Compound & Symmetry & Functional & Result \\
\hline
La$_{3}$SiSb & Cmmm & r²SCAN+rVV10 & resistivity times mean free path along worst axis 115 ×10⁻¹⁶ Ω m² \\
Ni$_{4}$RhGa$_{5}$ & P4/mmm & r²SCAN & resistivity times mean free path along worst axis 11.6 ×10⁻¹⁶ Ω m² \\
Y2Ga5Al & I4/mmm & r²SCAN & resistivity times mean free path along worst axis 10.8 ×10⁻¹⁶ Ω m² \\
Ba$_{2}$Au$_{3}$Ga & Pmm2 & r²SCAN & resistivity times mean free path along worst axis 23.1 ×10⁻¹⁶ Ω m² \\
Sr$_{10}$Si$_{6}$F & I$\bar{4}$2m & r²SCAN & resistivity times mean free path along worst axis 531 ×10⁻¹⁶ Ω m²; spin polarisation of current -39 % \\
CoNi$_{2}$Cu & Pmmm & r²SCAN & resistivity times mean free path along worst axis 8.08 ×10⁻¹⁶ Ω m²; spin polarisation of current 53 % \\
Ni$_{4}$Rh$_{3}$Ir & C2/m & r²SCAN & resistivity times mean free path along worst axis 6.77 ×10⁻¹⁶ Ω m²; spin polarisation of current 2 % \\
NiRuSi & Pnma & r²SCAN & resistivity times mean free path along worst axis 19.3 ×10⁻¹⁶ Ω m² \\